harmonic transition-state theory on rev-vdW-DF2 predicts that the reaction Ir(EtCp)(CO)2* → Ir(EtCp)(CO)* + CO* on Ir(111) precovered with 5.6 CO per nm² (1.61 nm² cell) (remark: this method missed its lab check on clean surfaces' barriers; may be too fast, as any rise to the separated fragments isn't counted) has a log10(kf/s⁻¹) at 200 °C of 12.4, a log10(kf/s⁻¹) at 300 °C of 12.4 and a log10(kf/s⁻¹) at 400 °C of 12.4.
harmonic transition-state theory on r²SCAN+rVV10//rev-vdW-DF2 gives the reaction Hf(NH)Cl2* → Hf(NH)Cl* + Cl* on Hf/N-terminated HfN(100) (remark: the same calculation in rev-vdW-DF2 missed its lab check on barriers) a log10(kf/s⁻¹) at 200 °C of 6.5, a log10(kf/s⁻¹) at 300 °C of 7.6, a log10(kf/s⁻¹) at 400 °C of 8.4 and a base-10 logarithm of the per-site reverse rate constant in s⁻¹ at 300 °C and unit coverages of 6.8.
harmonic transition-state theory on optB88-vdW//rev-vdW-DF2 predicts that the step in which adsorbed MoO2I2 and adsorbed Al react to give adsorbed MoO2I and adsorbed AlI on Mo(111) (remark: the same calculation in rev-vdW-DF2 missed its lab check on barriers; a bond is so stretched that an adsorbate may be little more than its pieces; the barrier may be far too high, as the path may not begin at the reactant's lowest pose) has a lg(kf/s⁻¹) at 200 °C, site-normalised, unit coverages of 1.5, a lg(kf/s⁻¹) at 300 °C, site-normalised, unit coverages of 3.5 and a lg(kf/s⁻¹) at 400 °C, site-normalised, unit coverages of 4.8.
harmonic transition-state theory on optB88-vdW//rev-vdW-DF2 predicts that the reaction NiCp(NO)* → Ni(NO)* + (Cp)* on Ni-terminated δ-Ni2Si(100) (axes b < a < c) (remark: the same calculation in rev-vdW-DF2 missed its lab check on barriers; an adsorbate's ring lies on the surface, and has nearly left its metal) has a log10(kf/s⁻¹) at 200 °C of 2.0, a log10(kf/s⁻¹) at 300 °C of 3.9 and a log10(kf/s⁻¹) at 400 °C of 5.3.
harmonic transition-state theory on optB88-vdW//rev-vdW-DF2 predicts that the CHOH* → HCO* + H* step on the (001) face of Al/Cu-terminated η2-CuAl, indexed with b < c < a (remark: the same calculation in rev-vdW-DF2 missed its lab check on barriers) has a log10(kf/s⁻¹) at 200 °C of 7.8, a log10(kf/s⁻¹) at 300 °C of 8.7, a log10(kf/s⁻¹) at 400 °C of 9.3 and a base-10 logarithm of the per-site reverse rate constant in s⁻¹ at 300 °C and unit coverages of 1.7.
harmonic transition-state theory on optB88-vdW//rev-vdW-DF2 predicts that the reaction CH3NCH2* → CH3NCH* + H* on Al-terminated D023-ZrAl3(110) (remark: the same calculation in rev-vdW-DF2 missed its lab check on barriers) has a log10(kf/s⁻¹) at 200 °C of 6.7, a log10(kf/s⁻¹) at 300 °C of 7.8, a log10(kf/s⁻¹) at 400 °C of 8.7, a base-10 logarithm of the per-site reverse rate constant in s⁻¹ at 300 °C and unit coverages of 4.5 and a log₁₀ of the surface reaction probability per collision from the gas phase at 300 °C of 0.0.
harmonic transition-state theory on r²SCAN+rVV10//rev-vdW-DF2 predicts that the reaction NH* → H* + N* on Al-terminated Ni2Al3(10-11) (remark: the same calculation in rev-vdW-DF2 missed its lab check on barriers) has a log10(kf/s⁻¹) at 200 °C of -1.3, a log10(kf/s⁻¹) at 300 °C of 1.2, a log10(kf/s⁻¹) at 400 °C of 3.0 and a base-10 logarithm of the per-site reverse rate constant in s⁻¹ at 300 °C and unit coverages of -4.9.
harmonic transition-state theory on optB88-vdW//rev-vdW-DF2 gives the reaction Al(CH3)Cl* → Al(CH3)* + Cl* on Ni(111) (remark: the same calculation in rev-vdW-DF2 missed its lab check on barriers; the saddle is mainly another motion than the bond's breaking) a log10(kf/s⁻¹) at 200 °C of 11.3, a log10(kf/s⁻¹) at 300 °C of 11.5, a log10(kf/s⁻¹) at 400 °C of 11.6 and a base-10 logarithm of the per-site reverse rate constant in s⁻¹ at 300 °C and unit coverages of 10.5.
harmonic transition-state theory on r²SCAN+rVV10//rev-vdW-DF2 gives the reaction Hf(CH3O)(MeCp)* → Hf(CH3O)* + (MeCp)* on Si-terminated HfSi(210) (axes b < c < a) (remark: the same calculation in rev-vdW-DF2 missed its lab check on barriers; DFT didn't follow the whole path) a log10(kf/s⁻¹) at 200 °C of -11.0, a log10(kf/s⁻¹) at 300 °C of -6.7, a log10(kf/s⁻¹) at 400 °C of -3.8 and a base-10 logarithm of the per-site reverse rate constant in s⁻¹ at 300 °C and unit coverages of 9.8.
harmonic transition-state theory on optB88-vdW//rev-vdW-DF2 predicts that the reaction CH3CH2I* → CH2CH2I* + H* on Ru(0001) precovered with 1.9 (MeCp) per nm² (1.59 nm² cell) (remark: the same calculation in rev-vdW-DF2 missed its lab check on clean surfaces' barriers; the saddle is mainly another motion than the bond's breaking; further bonds break past the saddle) has a log10(kf/s⁻¹) at 200 °C of 12.3, a log10(kf/s⁻¹) at 300 °C of 12.3 and a log10(kf/s⁻¹) at 400 °C of 12.4.
harmonic transition-state theory on r²SCAN+rVV10//rev-vdW-DF2 predicts that SiH3Cl(ads) → SiH3(ads) + Cl(ads) on C54 TiSi2(111) (Si termination, CH3 precoverage 10.3 nm⁻²) (slab cell with a surface area of 1.36 nm²) (remark: the same calculation in rev-vdW-DF2 missed its lab check on clean surfaces' barriers; the surface itself rearranges; the layer rearranges into a lower form than its reference; the layer has a lower arrangement that the search missed; counts from the reactant's rearranged layer; the top may be too high, as its layer is in a higher form than the reactant's; may include a further rebuilding of the surface; the barrier may be too low, as DFT didn't follow the whole path) has a log10(kf/s⁻¹) at 200 °C of -15.2, a log10(kf/s⁻¹) at 300 °C of -10.8 and a log10(kf/s⁻¹) at 400 °C of -7.7.
harmonic transition-state theory on RPBE//rev-vdW-DF2 predicts that the reaction MoH(Cp)* → MoH* + (Cp)* on Mo/Si-terminated tetragonal MoSi2(110) (remark: the saddle has no imaginary mode on a rigid slab) has a log10(kf/s⁻¹) at 200 °C of -16.7, a log10(kf/s⁻¹) at 300 °C of -11.4, a log10(kf/s⁻¹) at 400 °C of -7.6 and a base-10 logarithm of the per-site reverse rate constant in s⁻¹ at 300 °C and unit coverages of 11.3.
harmonic transition-state theory on optB88-vdW//rev-vdW-DF2 gives the fragmentation of surface-bound SiH3SiH into SiH3 and SiH adsorbates on NiSi(010) (Ni and Si in the terminating layer, unit cell edges b < a < c) (remark: the same calculation in rev-vdW-DF2 missed its lab check on barriers; the saddle has no imaginary mode on a rigid slab; the saddle is mainly another motion than the bond's breaking) a log10(kf/s⁻¹) at 200 °C of 8.7, a log10(kf/s⁻¹) at 300 °C of 9.5 and a log10(kf/s⁻¹) at 400 °C of 10.0.
harmonic transition-state theory on rev-vdW-DF2 predicts that H2O* → OH* + H* on Rh(211) precovered with 5.6 Cl/nm² (slab cell with a surface area of 1.07 nm²) (remark: this method missed its lab check on clean surfaces' barriers) has a log10(kf/s⁻¹) at 200 °C of 2.8, a log10(kf/s⁻¹) at 300 °C of 4.6, a log10(kf/s⁻¹) at 400 °C of 5.8, a base-10 logarithm of the per-site reverse rate constant in s⁻¹ at 300 °C and unit coverages of 8.0 and a decadic logarithm of the reactive sticking coefficient at 300 °C in the absence of blocking by the layer of -5.4.
harmonic transition-state theory on optB88-vdW//rev-vdW-DF2 predicts that the reaction TiCpCl2* → TiCl2* + (Cp)* on Si-terminated TiSi(210) (axes b < c < a) (remark: the same calculation in rev-vdW-DF2 missed its lab check on barriers; DFT didn't follow the whole path) has a log10(kf/s⁻¹) at 200 °C of 2.2, a log10(kf/s⁻¹) at 300 °C of 4.1, a log10(kf/s⁻¹) at 400 °C of 5.5 and a base-10 logarithm of the per-site reverse rate constant in s⁻¹ at 300 °C and unit coverages of 8.9.
harmonic transition-state theory on r²SCAN+rVV10//rev-vdW-DF2 predicts that the reaction Co(iPr-dad)2* → Co(CH3CH(CH3)NCHCNCH(CH3)CH3)(iPr-dad)* + H* on Co/Si-terminated CoSi(100) precovered with 3.8 I per nm² (1.56 nm² cell, iPr-dad: 1,4-diisopropyl-1,4-diazabutadiene) (remark: the same calculation in rev-vdW-DF2 missed its lab check on clean surfaces' barriers; the energy of spin polarization is rev-vdW-DF2's; the search may have missed a lower arrangement of the layer; the slab's lower magnetic state isn't used; may be too fast, as any rise to the separated fragments isn't counted) has a log10(kf/s⁻¹) at 200 °C of 4.1, a log10(kf/s⁻¹) at 300 °C of 5.7 and a log10(kf/s⁻¹) at 400 °C of 6.9.
harmonic transition-state theory on optB88-vdW//rev-vdW-DF2 gives the reaction Cu(hfac)(cod)* → Cu(cod)* + hfac* on Al-terminated θ-CuAl2(001) precovered with 3.8 CH3 per nm² (1.83 nm² cell, cod: 1,5-cyclooctadiene, hfac: hexafluoroacetylacetonate) (remark: the same calculation in rev-vdW-DF2 missed its lab check on clean surfaces' barriers; the surface itself rearranges; a bond is so stretched that an adsorbate may be little more than its pieces; an adsorbed state may be short-lived; it may split as it lands; the search may have missed a lower arrangement of the layer; may be too fast, as any rise to the separated fragments isn't counted) a log10(kf/s⁻¹) at 200 °C of 8.8, a log10(kf/s⁻¹) at 300 °C of 9.5 and a log10(kf/s⁻¹) at 400 °C of 10.0.
harmonic transition-state theory on optB88-vdW//rev-vdW-DF2 gives the reaction NiCp(NO)* → Ni(cyclo[CCHCHCHCH])(NO)* + H* on Si-terminated NiSi2(111) precovered with 5.2 I per nm² (1.15 nm² cell) (remark: the same calculation in rev-vdW-DF2 missed its lab check on clean surfaces' barriers; an adsorbed state may be short-lived; may be too fast, as any rise to the separated fragments isn't counted) a log10(kf/s⁻¹) at 200 °C of 1.4, a log10(kf/s⁻¹) at 300 °C of 3.6 and a log10(kf/s⁻¹) at 400 °C of 5.2.
harmonic transition-state theory on optB88-vdW//rev-vdW-DF2 gives the reaction ZnF* → Zn* + F* on Pt(111) (remark: the same calculation in rev-vdW-DF2 missed its lab check on barriers) a log10(kf/s⁻¹) at 200 °C of -1.4, a log10(kf/s⁻¹) at 300 °C of 0.9, a log10(kf/s⁻¹) at 400 °C of 2.5 and a base-10 logarithm of the per-site reverse rate constant in s⁻¹ at 300 °C and unit coverages of 11.8.
harmonic transition-state theory on optB88-vdW//rev-vdW-DF2 predicts that the surface reaction Al(CH3)2Cl(ads) → Al(CH3)2(ads) + Cl(ads) on Al/Ni-terminated NiAl(110) with 22.4 Ni adatoms per nm² (slab cell with a surface area of 0.94 nm²) (remark: the same calculation in rev-vdW-DF2 missed its lab check on clean surfaces' barriers; the surface itself rearranges; the program warned about an electronic state; the layer rearranges into a higher form than its reference, and a lower one may exist) has a log10(kf/s⁻¹) at 200 °C of 7.8, a log10(kf/s⁻¹) at 300 °C of 8.7 and a log10(kf/s⁻¹) at 400 °C of 9.4.
harmonic transition-state theory on optB88-vdW//rev-vdW-DF2 gives the reaction Si3H8* → SiH3SiHSiH3* + H* on Si-terminated tetragonal WSi2(112) precovered with 8.0 Cl per nm² (1.24 nm² cell) (remark: the same calculation in rev-vdW-DF2 missed its lab check on clean surfaces' barriers; the surface itself rearranges; the layer rearranges into a lower form than its reference; the layer has a lower arrangement that the search missed; counts from the reactant's rearranged layer; the top may be too high, as its layer is in a higher form than the reactant's; may include a further rebuilding of the surface) a log10(kf/s⁻¹) at 200 °C of -6.1, a log10(kf/s⁻¹) at 300 °C of -3.1 and a log10(kf/s⁻¹) at 400 °C of -0.9.
harmonic transition-state theory on r²SCAN+rVV10//rev-vdW-DF2 gives the reaction TiCpCl3* → Ti(cyclo[CCHCHCHCH])Cl3* + H* on Al-terminated γ-TiAl(110) precovered with 3.7 CH3CH(CH2)CH3 per nm² (slab cell with a surface area of 1.37 nm²) (remark: the same calculation in rev-vdW-DF2 missed its lab check on clean surfaces' barriers; the surface itself rearranges; the energy of spin polarization is rev-vdW-DF2's; the layer rearranges into a higher form than its reference, and a lower one may exist; may include a further rebuilding of the surface; the slab's lower magnetic state isn't used; may be too fast, as any rise to the separated fragments isn't counted) a log10(kf/s⁻¹) at 200 °C of -6.3, a log10(kf/s⁻¹) at 300 °C of -3.1, a log10(kf/s⁻¹) at 400 °C of -0.9 and a decadic logarithm of the reactive sticking coefficient at 300 °C in the absence of blocking by the layer of -16.0.
harmonic transition-state theory on optB88-vdW//rev-vdW-DF2 predicts that the reaction HI* + O* → OH* + I* on Sc/Si-terminated ScSi(010) (axes c < a < b) (remark: the same calculation in rev-vdW-DF2 missed its lab check on barriers) has a lg(kf/s⁻¹) at 200 °C, site-normalised, unit coverages of 12.5, a lg(kf/s⁻¹) at 300 °C, site-normalised, unit coverages of 12.4, a lg(kf/s⁻¹) at 400 °C, site-normalised, unit coverages of 12.4 and a base-10 logarithm of the per-site reverse rate constant in s⁻¹ at 300 °C and unit coverages of -6.2.
harmonic transition-state theory on optB88-vdW//rev-vdW-DF2 predicts that the dissociation of adsorbed Al(CH3)2Cl into adsorbed Al(CH3)Cl and CH3 on the Al/Rh-terminated RhAl(110) surface bearing 3.0 PF3 per nm² (slab cell with a surface area of 1.01 nm²) (remark: the same calculation in rev-vdW-DF2 missed its lab check on clean surfaces' barriers; may be too fast, as any rise to the separated fragments isn't counted) has a log10(kf/s⁻¹) at 200 °C of 12.2, a log10(kf/s⁻¹) at 300 °C of 12.3, a log10(kf/s⁻¹) at 400 °C of 12.3 and a decadic logarithm of the reactive sticking coefficient at 300 °C in the absence of blocking by the layer of 0.0.
harmonic transition-state theory on optB88-vdW//rev-vdW-DF2 gives formation of cyclo[C(CH2CH3)CH2CH2CHCH]* and H* from cyclo[C(CH2CH3)CH2CH2CH2CH]* on the CoSi2(110) facet with Co/Si termination (remark: the same calculation in rev-vdW-DF2 missed its lab check on barriers) a log10(kf/s⁻¹) at 200 °C of 4.6, a log10(kf/s⁻¹) at 300 °C of 6.1, a log10(kf/s⁻¹) at 400 °C of 7.2, a base-10 logarithm of the per-site reverse rate constant in s⁻¹ at 300 °C and unit coverages of 9.0 and a log₁₀ of the surface reaction probability per collision from the gas phase at 300 °C of -1.4.
harmonic transition-state theory on RPBE//rev-vdW-DF2 gives the reaction AlH3(N(CH3)3)* → AlH2(N(CH3)3)* + H* on Al-terminated Al3Ta(110) precovered with 5.7 I per nm² (slab cell with a surface area of 1.4 nm²) (remark: the layer rearranges into a higher form than its reference, and a lower one may exist; an adsorbed state may be short-lived; may be too fast, as any rise to the separated fragments isn't counted) a log10(kf/s⁻¹) at 200 °C of 9.5, a log10(kf/s⁻¹) at 300 °C of 10.2 and a log10(kf/s⁻¹) at 400 °C of 10.6.
harmonic transition-state theory on RPBE//rev-vdW-DF2 gives Si2Cl6* dissociation to 2 SiCl3* on NbSi2(10-12) (Si-terminated) with a preadsorbed CH3 coverage of 6.5 nm⁻² (slab cell with a surface area of 1.53 nm²) (remark: the surface itself rearranges; the layer rearranges into a higher form than its reference, and a lower one may exist; may include a further rebuilding of the surface; may be too fast, as any rise to the separated fragments isn't counted; further bonds break past the saddle; the reactant is unbound in this method, so this means little) a log10(kf/s⁻¹) at 200 °C of -23.9, a log10(kf/s⁻¹) at 300 °C of -17.6 and a log10(kf/s⁻¹) at 400 °C of -13.1.
harmonic transition-state theory on r²SCAN+rVV10//rev-vdW-DF2 gives the bimolecular surface reaction of Zn(C2H5)2 and WCl6 adsorbates to Zn(C2H5)2Cl and WCl5 adsorbates on the (110) face of tungsten (remark: the same calculation in rev-vdW-DF2 missed its lab check on barriers; only an estimate, as no saddle converged) a lg(kf/s⁻¹) at 200 °C, site-normalised, unit coverages of 4.6, a lg(kf/s⁻¹) at 300 °C, site-normalised, unit coverages of 5.9 and a lg(kf/s⁻¹) at 400 °C, site-normalised, unit coverages of 6.9.